{"formula": "monolayer WSe2", "case": "etch step Cl2(g) → Cl (held as an anion, near the surface but with no covalent bond to it) + Cl (on 1 Se) (Cl2 breaking its Cl-Cl bond), lateral cell size: 1.51 nm²", "xc": "r2SCAN+rVV10", "remark": "charges from the smooth valence density", "QTAIM charge of the reacting Se atom in the transition state [e]": -0.42}